With r²SCAN, we obtain for HgZn3S4 (P3m1) a conduction-band effective mass of 0.16 mₑ.
Calculations on Ti2TaMoGeSi (Pm) with MS0 yield an average DOS within approximately ±0.4 eV of the Fermi level of 0.640 states/eV per atom.
Calculations on Sc4InGaN2 (P-6m2, #187) with HSE06 yield a ΔE_f of -1.31 eV/atom.
With EV93, we obtain for AlGa3S4Cl4 (Cm, #8) a conduction-band effective mass of 0.55 mₑ.